RPBE on rescaled r2SCAN geometries run on Al3Ti (space group I4/mmm), free-standing 0.46 nm thick (112) film, D022 structure, 2 atomic layers (remark: functionals differ widely on its moments) finished: electronic density of states at the Fermi energy, N(EF) = 0.356 states/(eV atom)
DFT-PBEsol run on molybdenum (space group Im3̄m, #229), nitrogen atoms inserted at random interstitial positions, concentration of 12.0 per 100 host sites finished: electronic density of states at the Fermi energy, N(EF) = 0.70 states/(eV atom)